Calculated properties

PBEsol with a finer k-mesh on r2SCAN+rVV10 geometries run on ferroelectric o-phase (Pca21) Hf0.5Zr0.5O2 (001) layer between two grounded W (110) contacts, 8 cation planes thick, ordered alloy, bcc W strained to fit the film, abrupt single-domain model, polarization counted from cubic fluorite, polarized from bottom to top, with one added H atom in the top electrode, one per 79 Å², neutral cell (remark: not checked against measurements) finished: formation energy of the added H, relative to H2 at 0 K, uncorrected = 0.27 eV